{"compound": "thermal-mode ALD Ru on Ru(0001) (precursor: RuH2(PF3)4, co-reactant: HCHO)", "system": "doses: 10 Pa for 2 s then 100 Pa for 10 s, with 5 s purges", "method": "a mean-field microkinetic model on optB88-vdW//rev-vdW-DF2 (worse than guessing on published processes)", "remark": "this model missed its lab check; unlimited, CVD-like growth from an endless supply of gas, with solid C favoured", "net growth per cycle of ruthenium at a deposition temperature of 100 °C [atoms/nm²]": 0.16}